crystal  space group  system  method  remark  result
diamond cubic Si  Fd-3m  Au on Si's site next to interstitial F, charge 0, C1 symmetry, local vibrational mode: the only one found about its light atoms, mainly a stretch of Si-F  DFT-r2SCAN  the ground state's spin is unsure; further local modes may be missing  fraction of the mode's kinetic energy localized on the defect's F atom 0.63; kinetic energy distribution (KED) fraction for one silicon atom 1.61 Å from the defect's fluorine 0.37; vibration angle of the defect's F atom from a ⟨111⟩ direction 6 deg
4H-carborundum  P63mc, #186  complex formed by nitrogen at an interstitial site and hydrogen at an interstitial site, 4H polytype, charge +1, Cs symmetry, local vibrational mode: the 5th highest of 5, in a phonon gap  DFT-r2SCAN  -  kinetic energy distribution (KED) fraction for one carbon atom 1.09 Å from the defect's hydrogen 0.34; fractional contribution of a nearby silicon atom to the kinetic energy of the mode (greater of 2 such contributions) 0.12; mode kinetic energy fraction on the smaller contributor of 2 nearby Si atoms 0.11; fraction of the mode's kinetic energy localized on the defect's N atom 0.09; kinetic energy distribution (KED) fraction for one silicon atom 1.76 Å from the defect's nitrogen 0.06; fraction of the mode's kinetic energy localized on the defect's H atom 0.03
alpha-quartz silicon dioxide  -  complex formed by a magnesium-for-silicon substitution and an aluminum-for-silicon substitution, charge -1, C1 symmetry, local vibrational mode: the only one, an asymmetric O-O-Si stretch, in a phonon gap  DFT-r2SCAN  may lie within the host's longitudinal optical band  fraction of the mode's kinetic energy localized on the defect's O atom 0.58; normalised kinetic energy distribution (KED) weight in the mode for a neighbouring O atom 1.52 Å away from the defect's O 0.21; kinetic energy distribution (KED) fraction for one silicon atom 1.69 Å from the defect's oxygen 0.16; vibration angle of the defect's O atom with respect to the c-axis 49 deg
ordered Hf0.5Zr0.5O2  Pc, #7  complex formed by a strontium-for-hafnium substitution and a carbon-for-oxygen substitution, polar orthorhombic phase, Hf and Zr in alternate (001) planes, charge +4, at a 3-fold site of O, C1 symmetry, local vibrational mode: the 2nd highest of 5  DFT-r2SCAN  the structure changed as it relaxed  fraction of the mode's kinetic energy localized on the defect's C atom 0.72; modal KE fraction (O neighbour, 1.29 Å from defect C) 0.16; modal KE fraction (O neighbour, 1.28 Å from defect C) 0.11
2H-molybdenum(IV) sulfide  P63/mmc, #194  complex formed by a sulfur monovacancy and a nitrogen-for-sulfur substitution, 2H polytype, at the measured lattice, charge +1, C3v symmetry, local vibrational mode: the highest of 2, 2-fold degenerate  DFT-r2SCAN  the structure may be metastable in r2SCAN  fraction of the mode's kinetic energy localized on the defect's N atom 0.92; largest single-atom fractional contribution to the mode kinetic energy among the 3 Mo neighbors 1.93 Å away from the N of the defect 0.03; kinetic energy fraction of the mode localized on the 2nd largest contributor of the 3 Mo neighbors at 1.93 Å from the defect N 0.03; fraction of the mode's kinetic energy on a Mo atom 1.93 Å from the defect's N atom (3rd largest fraction among 3 such atoms) 0.03
α-aluminium oxide  R-3c, #167  carbon-for-aluminum substitution, charge +3, C1 but nearly C3 symmetry, local vibrational mode: the highest of 3  DFT-r2SCAN  -  fraction of the mode's kinetic energy localized on the defect's C atom 0.75; fraction of the mode's kinetic energy on an O atom 1.30 Å from the defect's C (larger fraction of 2 such atoms) 0.12; KE(O)/KE(mode) for O at 1.30 Å from defect C (lower ratio of 2 such atoms) 0.10; vibration angle of the defect's C atom with respect to the c-axis 90 deg
hexagonal gallium(III) nitride  -  complex formed by hydrogen at an interstitial site and fluorine at an interstitial site, charge 0, Cs symmetry, local vibrational mode: the 3rd highest of 8, a bend or wag of H across its bond to N  DFT-r2SCAN  may lie within the host's longitudinal optical band  fraction of the mode's kinetic energy localized on the defect's H atom 0.60; modal KE fraction (N neighbour, 1.01 Å from defect H) 0.24; vibration angle of the defect's H atom with respect to the c-axis 89 deg
baddeleyite-type hafnium dioxide  -  complex formed by hydrogen at an interstitial site and a magnesium-for-hafnium substitution, charge -1, C1 symmetry, local vibrational mode: the highest of 3, mainly a stretch of O-H  DFT-r2SCAN  -  fraction of the mode's kinetic energy localized on the defect's H atom 0.94; modal KE fraction (O neighbour, 0.99 Å from defect H) 0.06
bixbyite In2O3  Ia-3  interstitial N, charge 0, C1 symmetry, local vibrational mode: the 2nd highest of 3, an asymmetric In-N-In stretch  DFT-r2SCAN  may lie within the host's longitudinal optical band  fraction of the mode's kinetic energy localized on the defect's N atom 0.59; modal KE fraction (In neighbour, 2.13 Å from defect N) 0.03; mode KE fraction on one nearby O 0.03; vibration angle of the defect's N atom from a ⟨110⟩ direction 23 deg
wurtzite aluminium nitride  -  complex formed by hydrogen at an interstitial site and a boron-for-aluminum substitution, charge -1, Cs symmetry, local vibrational mode: the 4th highest of 5, in a phonon gap  DFT-r2SCAN  -  fraction of the mode's kinetic energy localized on the defect's B atom 0.20; kinetic energy distribution (KED) fraction for the most strongly contributing of 3 N atoms located 1.64 Å from the defect B 0.15; mode kinetic energy fraction on the top contributor of 3 nearby Al atoms 0.07; fraction of the mode's kinetic energy on an N atom 1.64 Å from the defect's B (2nd largest fraction among 3 such atoms) 0.04; modal KE fraction (Al neighbour, 1.83 Å from defect H) 0.03; modal KE fraction (Al neighbour, 1.84 Å from defect H) 0.03
anatase (titania)  -  complex formed by hydrogen at an interstitial site and hydrogen at an interstitial site, charge +2, C2h symmetry, local vibrational mode: the highest of 4, shared by the defect's H and H  DFT-r2SCAN  -  KE(H)/KE(mode) for one of the defect's two H atoms 0.70; modal KE fraction on the other defect H 0.25; modal KE fraction (O neighbour, 0.98 Å from defect H) 0.04; polar angle θ of the displacement relative to c (one H of the two in the defect) 84 deg
wurtzite zinc(II) oxide  P63mc, #186  complex formed by an oxygen monovacancy and a nitrogen-for-oxygen substitution, charge -1, Cs symmetry, local vibrational mode: the 2nd highest of 3, mainly a stretch of Zn-N  DFT-r2SCAN  -  fraction of the mode's kinetic energy localized on the defect's N atom 0.83; kinetic energy distribution (KED) fraction for one zinc atom 1.92 Å from the defect's nitrogen 0.05; vibration angle of the defect's N atom with respect to the c-axis 86 deg